reduced-density amorphous InGaZnO4 (ρ = 5.53 g cm⁻³), O atom (bonded to 1 In, 1 Ga and 1 Zn; 3.38 Å from the defect) at an O vacancy (charge 0; the missing O was bonded to 1 In, 1 Ga and 1 Zn; nearest metals Zn at 1.4 Å, Ga at 1.7 Å, In at 1.9 Å, Zn at 2.8 Å and Zn at 3.4 Å) / LAK on r²SCAN geometries (remark: such values missed their lab check; a learned potential made the glass) / NQCC C_Q for ¹⁷O 4.93 MHz